Calculated properties

| Formula | Symmetry | observed | Method | Result |
|---|---|---|---|---|
| NaMg7V2O9F | P4/mmm | - | r²SCAN | largest atomic moment 2.12 μB; magnetisation 0.00 T; lead of parallel spins over the best other order -256 meV per magnetic atom |
| Hf2ZrGeO8 | I-42m | - | r²SCAN | net magnetic moment 0.00 μB per atom |
| RaHg2Te3 | Cmcm | - | r2SCAN+D4 | density 8.06 g/cm³; energy above competing phases 95 meV/atom; states at Fermi level 0.03 per eV per atom |
| tungsten trioxide | P31m | WO3 (P21/c): smallest direct gap = 3.5 eV (direct optical gap, photoelectrochemical) | r²SCAN | calculated least direct gap 3.35 eV |